## Ba5PdAu2O (Cmc21)
DFT (r2SCAN) results
volume: 34.8 Å³ per atom

## Dy3Os (Pnma, No. 62), Mössbauer hyperfine parameters of 189Os
DFT (r2SCAN) results
isomer shift against a source of ¹⁸⁹Ir (Os): -2.31 mm/s

## Y6AlS5 (C2/m, No. 12)
DFT (r2SCAN) results
remark: metallic, and in good metals electrons carry most of the heat
bulk over shear modulus: 1.58
longitudinal sound speed: 5.88 km/s
transverse sound speed: 3.44 km/s
mean sound speed: 3.82 km/s
Debye temperature: 404 K
minimum lattice thermal conductivity: 0.90 W/(m K)

## Sc3Ni8Ag (R3m)
DFT (r2SCAN) results
magnetic moment: 0.04 μB per atom

## C17H20N2 (P2_1, No. 4)
r²SCAN+rVV10 results
electron effective mass: 18.00 electron masses

## NbV2Ga (P4/mmm, No. 123)
DFT (r2SCAN) results
wavelength (dip in reflectance): 480 nm
reflectance (dip in reflectance): 49 %

## Mg2Cr3O8 (P6_3mc, No. 186)
r²SCAN+U results
energy above hull: 72 meV/atom
density: 4.09 g/cm³

## RbC6O2Br4 (P2_12_12_1, No. 19)
r²SCAN shifted to the HSE06 gap results
refractive index at 589 nm (along a): 1.73
refractive index at 589 nm (along b): 1.93
refractive index at 589 nm (along c): 2.21

## Y2PdAg (Fm-3m, No. 225)
DFT (r2SCAN) results
mean Bader basin volume (Y): 16.3 Å³
mean Bader basin volume (Pd): 29.9 Å³
mean Bader basin volume (Ag): 27.8 Å³

## RaSr2P2 (P-3m1, No. 164)
r²SCAN+rVV10 results
energy above hull: 0.0 meV/atom
cohesive energy: 3.76 eV/atom
density: 4.38 g/cm³
formation energy with spin-orbit coupling: -1.226 eV/atom

## K3PaBr6 (P2_1/c, No. 14)
r²SCAN+rVV10 results
magnetisation: 0.065 T

## ditungsten boride (W2B) (I4/mcm, No. 140)
DFT (r2SCAN) results
colour CIELAB (L*): 75
colour CIELAB (a*): 0.00
colour CIELAB (b*): -1
colour CIELAB (C*): 1

## CuMgCr4Se8 (F-43m)
DFT (r2SCAN) results
bulk modulus: 74 GPa

## Cu2InF6 (C2/m, No. 12)
DFT (r2SCAN) results
calculated band gap: 0.00 eV

## SrNp2N4 (Cmcm, No. 63)
DFT (r2SCAN) results
electrons per atom (filled shells, Np 6d): 1.8
band centre from the valence band top (filled shells, Np 6d): -3.23 eV
electrons per atom (filled shells, Np 5f): 3.8
band centre from the valence band top (filled shells, Np 5f): -1.20 eV
electrons per atom (filled shells, N 2p): 3.8
band centre from the valence band top (filled shells, N 2p): -2.59 eV

## Fe4AlGe (C2/m, No. 12)
DFT (r2SCAN) results
resistivity times mean free path along worst axis: 12.7 ×10⁻¹⁶ Ω m²
spin polarisation of current: 44 %

## eta-Nb3Fe3N
DFT (r2SCAN) results
bulk modulus: 217 GPa

## RuZnSi4 (I4/mcm, No. 140)
DFT (r2SCAN) results
mean interband ε2 from 800 to 2500 nm: 10

## Mn2RuIr (P4/mmm, No. 123)
DFT (r2SCAN) results
states at the Fermi level per eV per atom of its element (Mn 3d): 0.40
states at the Fermi level per eV per atom of its element (Ru 4d): 0.95
states at the Fermi level per eV per atom of its element (Ir 5d): 0.49

## Zr2Ta3W (R-3m)
DFT (r2SCAN) results
plasma frequency: 3.81 eV
rms Fermi velocity: 2.72 ×10⁵ m/s
resistivity times mean free path: 10.0 ×10⁻¹⁶ Ω m²
lowest plasma frequency: 3.79 eV
highest plasma frequency: 3.86 eV
resistivity times mean free path along best axis: 9.30 ×10⁻¹⁶ Ω m²

## AgSnCl6 (C2/m, No. 12)
r²SCAN+rVV10 results
electron mass within layers: 6.5 m_e
electron density of states mass: 11 m_e
effective density of conduction states at 300 K: 8.8e+20 per cm³
distance to the next conduction band of its spin: 2.11 eV
hole mass: 7.5 m_e
hole mass within layers: 8.5 m_e

## Hf6MnP2 (P-62m, No. 189)
DFT (r2SCAN) results
mean Bader charge (Hf): 0.98 e
mean Bader charge (Mn): -1.85 e
mean Bader charge (P): -2.00 e

## Zr9Mo4Co (P6_3/mmc, No. 194)
DFT (r2SCAN) results
interband ε2 (3 eV): 20
interband ε2 (5 eV): 10

## Y2Pt4SnGe3 (P-4m2, No. 115)
DFT (r2SCAN) results
remark: metallic, and in good metals electrons carry most of the heat
bulk over shear modulus: 7.24
longitudinal sound speed: 3.58 km/s
transverse sound speed: 1.22 km/s
mean sound speed: 1.39 km/s
Debye temperature: 155 K
minimum lattice thermal conductivity: 0.47 W/(m K)

## Tl2BeSnSe4 (I-4)
r²SCAN+rVV10 results
electron mass (in the ab plane): 0.99 m_e
electron mass (along c): 0.93 m_e

## C20H18N2O8 (P-1, No. 2)
DFT (r2SCAN) results
r2SCAN gap without the coupling: 2.52 eV

## SrTaSbO6 (P-31c, No. 163)
DFT (r2SCAN) results
hydrostatic bulk modulus: 87.3 GPa

## NaCuUSe3 (Cmcm, No. 63)
DFT (r2SCAN) results
formation energy: -1.26 eV per atom

## Zr2Ir3Si (R-3m, No. 166)
DFT (r2SCAN) results
remark: metallic, and in good metals electrons carry most of the heat
bulk over shear modulus: 2.16
longitudinal sound speed: 5.39 km/s
transverse sound speed: 2.88 km/s
mean sound speed: 3.22 km/s
Debye temperature: 379 K
minimum lattice thermal conductivity: 0.97 W/(m K)

## Li2AgAsS4 (I-42m)
DFT (r2SCAN) results
energy above hull: 0.0 meV/atom
cohesive energy: 3.28 eV/atom
density: 3.24 g/cm³

## CaIn6Bi2 (C2/m, No. 12)
r²SCAN+rVV10 results
volume: 28.6 Å³ per atom

## Sc2CoGaC (P4/mmm, No. 123)
DFT (r2SCAN) results
magnetic moment: 0.00 μB per atom